DFT results

Within HSE06 hybrid DFT, tetragonal Al2 Cu1 Y1 Zn1 [I4mm] is found to have a C33 of 132.2 GPa, a C44 of 56.16 GPa, a VRH Poisson's ratio of 0.257, a polycrystalline longitudinal sound velocity of 5.597 km/s, an isotropic aggregate VS of 3.200 km/s and an elastic Debye temperature θD of 404.5 K. Within HSE12, tetragonal ordered Ba2Sb0.5As0.5 [P4/mmm] is found to have a C33 of 53.78 GPa, a C44 of 8.63 GPa, a VRH Poisson's ratio of 0.304, a polycrystalline longitudinal sound velocity of 3.029 km/s, an isotropic aggregate VS of 1.608 km/s and an elastic Debye temperature θD of 152.6 K. Within DFT-LDA, tetragonal Al1 In1 Se4 Zn1 [I-4] is found to have a C33 of 60.93 GPa, a C44 of 34.29 GPa, a max. Γ phonon freq. (computed cell) of 365.8 1/cm, a VRH Poisson's ratio of 0.266, a polycrystalline longitudinal sound velocity of 3.810 km/s and an isotropic aggregate VS of 2.150 km/s. tetragonal Ca1 Pt1 Te1 [I4_1md] was studied in DFT (PBEsol), where its C33 equals 160.0 GPa, its C44 equals 8.32 GPa, its VRH Poisson's ratio equals 0.402, its polycrystalline longitudinal sound velocity equals 3.441 km/s, its isotropic aggregate VS equals 1.393 km/s and its elastic Debye temperature θD equals 161.9 K. trigonal C1 N4 Ta4 V1 [P3m1] was studied in DFT (PBEsol), where its C33 equals 842.5 GPa, its C44 equals 212.1 GPa, its VRH Poisson's ratio equals 0.224, its polycrystalline longitudinal sound velocity equals 6.954 km/s, its isotropic aggregate VS equals 4.147 km/s and its elastic Debye temperature θD equals 627.3 K. Within DFT (PBEsol), trigonal C4 Si1 Ti2 W1 [P3m1] is found to have a C33 of 294.4 GPa, a C44 of 43.67 GPa, a VRH Poisson's ratio of 0.365, a polycrystalline longitudinal sound velocity of 6.775 km/s, an isotropic aggregate VS of 3.121 km/s and an elastic Debye temperature θD of 455.2 K. tetragonal Ga3 Hg1 Ti4 [I4/mmm] was studied in DFT (PBEsol), where its C33 equals 190.0 GPa, its C44 equals 107.0 GPa, its VRH Poisson's ratio equals 0.276, its polycrystalline longitudinal sound velocity equals 5.283 km/s, its isotropic aggregate VS equals 2.937 km/s and its elastic Debye temperature θD equals 387.9 K. Within DFT-LDA, PtMoTe4 [P-6m2] is found to have a C33 of 58.68 GPa, a C44 of 30.39 GPa and a VRH Poisson's ratio of 0.255. trigonal ordered Ga0.5Al0.5As0.5Sb0.5 [P3m1] was studied in DFT (PBEsol), where its C33 equals 127.8 GPa, its C44 equals 27.09 GPa, its VRH Poisson's ratio equals 0.263, its empirically estimated Vickers hardness equals 5.144 GPa, its polycrystalline longitudinal sound velocity equals 4.731 km/s and its isotropic aggregate VS equals 2.681 km/s. Within HSE06 hybrid DFT, RuCoNi2Si8 [P4/mmm] is found to have a C33 of 248.2 GPa, a C44 of 88.83 GPa, a VRH Poisson's ratio of 0.359, a polycrystalline longitudinal sound velocity of 7.132 km/s, an isotropic aggregate VS of 3.347 km/s and an elastic Debye temperature θD of 474.7 K. Within DFT (PBEsol), hexagonal Ca1 I1 N1 Sr1 [P6_3mc] is found to have a C33 of 92.99 GPa, a C44 of 27.54 GPa, a VRH Poisson's ratio of 0.248, a polycrystalline longitudinal sound velocity of 4.455 km/s, an isotropic aggregate VS of 2.579 km/s and an elastic Debye temperature θD of 295.6 K. Within HSE06 hybrid DFT, La2AgCuSi2 [P-6m2] is found to have a C33 of 112.7 GPa, a C44 of 50.19 GPa, a VRH Poisson's ratio of 0.241, a polycrystalline longitudinal sound velocity of 4.912 km/s, an isotropic aggregate VS of 2.867 km/s and an elastic Debye temperature θD of 334.7 K. Within DFT (PBEsol), trigonal Hf3 P4 Ta1 [P3m1] is found to have a C33 of 281.1 GPa, a C44 of 151.7 GPa, a VRH Poisson's ratio of 0.255, a polycrystalline longitudinal sound velocity of 5.364 km/s, an isotropic aggregate VS of 3.075 km/s and an elastic Debye temperature θD of 395.1 K. tetragonal Bi1 O1 Te1 [I4/mmm] was studied in DFT (PBEsol), where its C33 equals 100.5 GPa, its C44 equals 3.61 GPa and its VRH Poisson's ratio equals 0.404. Within DFT (PBEsol), hexagonal Hf1 N2 Sc1 [P6_3/mmc] is found to have a C33 of 488.0 GPa, a C44 of 132.4 GPa, a VRH Poisson's ratio of 0.225, a polycrystalline longitudinal sound velocity of 6.976 km/s, an isotropic aggregate VS of 4.156 km/s and an elastic Debye temperature θD of 609.8 K. Within DFT (PBEsol), tetragonal Ga3 La1 Zn1 [I4mm] is found to have a C33 of 119.0 GPa, a C44 of 48.75 GPa, a direction-averaged Drude plasma frequency of 4.022 eV, an in-plane Drude plasma frequency of 4.452 eV, a direction-averaged ρλ of 23.41 10⁻¹⁶ Ω m² and an ab-plane ρ × λ of 20.20 10⁻¹⁶ Ω m². tetragonal Au4 Lu1 [I4/mmm] was studied in r2SCAN meta-GGA, where its C33 equals 171.7 GPa, its C44 equals 41.50 GPa, its VRH Poisson's ratio equals 0.390, its polycrystalline longitudinal sound velocity equals 3.186 km/s, its isotropic aggregate VS equals 1.355 km/s and its elastic Debye temperature θD equals 168.5 K. trigonal Al1 B1 In1 P3 [P3m1] was studied in DFT-LDA, where its C33 equals 233.2 GPa, its C44 equals 41.54 GPa, its VRH Poisson's ratio equals 0.281, its empirically estimated Vickers hardness equals 6.974 GPa, its polycrystalline longitudinal sound velocity equals 6.431 km/s and its isotropic aggregate VS equals 3.549 km/s. Within DFT (PBEsol), Ca2La4Hf2ON [I4/mmm] is found to have a C33 of 99.53 GPa, a C44 of 39.45 GPa, a VRH Poisson's ratio of 0.270, a polycrystalline longitudinal sound velocity of 3.911 km/s, an isotropic aggregate VS of 2.194 km/s and an elastic Debye temperature θD of 251.1 K. Within HSE06 hybrid DFT, trigonal ordered Ba0.5Ca0.5ZnSn [P-3m1] is found to have a C33 of 41.47 GPa, a C44 of 31.37 GPa, a VRH Poisson's ratio of 0.186, a polycrystalline longitudinal sound velocity of 3.900 km/s, an isotropic aggregate VS of 2.421 km/s and an elastic Debye temperature θD of 261.0 K. tetragonal Au1 Nb7 [P4/mmm] was studied in DFT (PBEsol), where its C33 equals 281.2 GPa, its C44 equals 50.03 GPa, its VRH Poisson's ratio equals 0.384, its polycrystalline longitudinal sound velocity equals 5.017 km/s, its isotropic aggregate VS equals 2.180 km/s and its elastic Debye temperature θD equals 282.7 K. tetragonal C1 Ga1 Nb1 Sc2 [P4/mmm] was studied in DFT (PBEsol), where its C33 equals 356.7 GPa, its C44 equals 79.22 GPa, its VRH Poisson's ratio equals 0.222, its polycrystalline longitudinal sound velocity equals 6.936 km/s, its isotropic aggregate VS equals 4.148 km/s and its elastic Debye temperature θD equals 537.5 K. hexagonal ordered Zr2BTe0.5Se0.5 [P-6m2] was studied in DFT (PBEsol), where its C33 equals 258.7 GPa, its C44 equals 120.8 GPa, its VRH Poisson's ratio equals 0.226, its polycrystalline longitudinal sound velocity equals 6.084 km/s, its isotropic aggregate VS equals 3.622 km/s and its elastic Debye temperature θD equals 456.8 K. Within DFT (PBEsol), tetragonal Au3 Cs1 Rb2 [P4/mmm] is found to have a C33 of 22.69 GPa, a C44 of 11.42 GPa, a VRH Poisson's ratio of 0.271, a polycrystalline longitudinal sound velocity of 1.931 km/s, an isotropic aggregate VS of 1.081 km/s and an elastic Debye temperature θD of 110.9 K.